Compound, Symmetry, Case, Method, Remark, HSE06 electron injection barrier from rutile TiO2 at the most stable facet [eV]
geikielite (MgTiO3), R-3, (10-14) surface, "band alignment (HSE06, as a correction to r2SCAN+rVV10)", about 1.6 eV more on a face of like energy, 1.83